First-principles data

According to transition-state theory on optB88-vdW//r²SCAN+rVV10, the reaction Hthd → C11H19O2* + H* (in which further bonds part too; Hthd = 2,2,6,6-tetramethyl-3,5-heptanedione (enol)) on clean W(110) (at a gas pressure of 10 Pa, in a 1.48 nm² simulation cell) (remark: r2SCAN+rVV10 missed its lab check on sticking probabilities; other bonds change too) has a log kb (base 10, backward reaction, s⁻¹) at 250 °C of 3.0.